We ran r²SCAN on the (001) surface of Zr5Sn4O15 in P-1 and found that its adsorption energy of H2O calculated with this run's functional is -0.47 eV.
We ran r²SCAN on GaTi2Nb3O13(0 0 1) in #10 and found that its adsorption energy of H2O calculated with this run's functional is -0.67 eV.